Calculated properties

At the PBEsol on r²SCAN+rVV10 geometries level, a polar Pca2_1 ZrO$_{2}$(111) slab between the (0001) faces of two ruthenium electrodes shorted together (6 cation planes thick, hcp Ru strained to fit the film, abrupt single-domain model, polarization counted from cubic fluorite, with 1/2 F added for each outermost cation at its top interface) (remark: not checked against measurements) shows an E$_{up}$ − E$_{down}$ per unit area of -0.28 J m⁻².

At the r²SCAN+rVV10 level, a shorted metal-ferroelectric-metal structure of Pca2_1 Hf$_{0.5}$Zr$_{0.5}$O$_{2}$(001) with O-terminated RuO$_{2}$(100) as top and bottom electrodes (8 cation planes thick, ordered alloy, rutile RuO2 strained to fit the film, abrupt single-domain model, polarization counted from cubic fluorite, with 1 O added for each outermost cation at its top interface) (remark: not checked against measurements; an energy is sensitive to spin) shows an E$_{up}$ − E$_{down}$ per unit area of -0.85 J m⁻².

According to PBEsol with a finer k-mesh on r²SCAN+rVV10 geometries, a shorted capacitor of polar (Pca21) Hf0.5Zr0.5O2 (001) between N-ended TiN(111) electrodes (8 cation planes thick, ordered alloy, rock-salt TiN strained to fit the film, abrupt single-domain model, polarization counted from cubic fluorite, with 1/2 O added for each outermost cation at its top interface) (remark: not checked against measurements; an electrode reconstructed) has an E$_{up}$ − E$_{down}$ per unit area of 0.94 J m⁻².

At the LDA on r²SCAN+rVV10 geometries level, a shorted capacitor of polar (Pca21) Hf0.5Zr0.5O2 (001) on Ti-ended TiN(111) and under Nb-ended NbN(111) (8 cation planes thick, ordered alloy, rock-salt TiN and rock-salt NbN strained to fit the film, abrupt single-domain model, polarization counted from cubic fluorite) (remark: not checked against measurements; an electrode reconstructed) shows an E$_{up}$ − E$_{down}$ per unit area of -0.36 J m⁻².

At the PBEsol on r²SCAN+rVV10 geometries level, a T-phase (P4mm) PbTiO$_{3}$ (001) layer between two grounded Al (001) contacts (16 cation planes thick, ending in TiO2 below and PbO above, fcc Al strained to fit the film, abrupt single-domain model) (remark: not checked against measurements; an electrode reconstructed) shows an E$_{up}$ − E$_{down}$ per unit area of -0.37 J m⁻².

According to spin-polarized r²SCAN+rVV10 on geometries relaxed without spin, a shorted capacitor of polar (Pca21) Hf0.5Zr0.5O2 (001) between RuAl(110) electrodes (8 cation planes thick, ordered alloy, CsCl-type RuAl strained to fit the film, abrupt single-domain model, polarization counted from cubic fluorite, with 1/2 H added for each outermost cation at its top interface) (remark: not checked against measurements) has an E$_{up}$ − E$_{down}$ per unit area of 0.04 J m⁻².